Computed values

LiScIrSn [F4̄3m, No. 216] | r2SCAN | magnetic moment 0.00 Bohr magnetons per atom
Sr2InGe [Amm2] | r2SCAN+rVV10 | magnetic moment 0.00 Bohr magnetons per atom